Simulation summary

Task: estimate the LDA result for an In substitutional on Sn in Ga5AlSn [No. 123] (1 in 4).
Answer: density of states within about 0.4 eV of the Fermi level 0.396 states/eV per atom

Q: What does PET-OMAD-S (machine-learned potential) give for a W substitutional on Si (next to 6 Co and 3 Ti) in TiCoSi [No. 157] (1 in 9)?
A: The substitution energy is 3.13 eV.